Calculated properties

Al3NO3 (R-3m)
functional: HSE06@PBE
theoretical Eg: 5.78 eV

AgNaO (I4/mmm), initial structure: I4/mmm
functional: PBEsol
remark: without LO-TO splitting
highest phonon wavenumber at q = 0 (without LO–TO splitting): 514 1/cm

BaSrAsI (R3m)
functional: PBEsol
remark: without LO-TO splitting
highest phonon wavenumber at q = 0 (without LO–TO splitting): 146 1/cm

TiZrSrBaO6 (Pmm2)
functional: LDA
remark: without LO-TO splitting
highest phonon wavenumber at q = 0 (without LO–TO splitting): 806 1/cm

Pb3C2Ge (P3m1), external pressure of 6 GPa
functional: PBEsol
D(E) averaged from about 0.4 eV below to about 0.4 eV above EF: 0.229 states/eV per atom

NiPtCoAl (Pmmm)
functional: PET-OMat-S (machine-learned potential)
VRH shear modulus G: 73.75 GPa
E_Hill: 194.6 GPa
ν_VRH: 0.319
longitudinal sound speed in the polycrystalline material: 4.993 km/s
polycrystalline transverse sound velocity: 2.572 km/s
Debye temperature ΘD from the average sound velocity: 368.0 K

HgCd2S2Se (P3m1), +1.6% (0001) biaxial strain
functional: PET-OMAD-S (machine-learned potential)
remark: without LO-TO splitting
highest phonon wavenumber at q = 0 (without LO–TO splitting): 274 1/cm

Ni4SiGe3 (Pm), -2% (001) biaxial strain
functional: PET-OMAD-S (machine-learned potential)
V/N: 12.6 Å^3/atom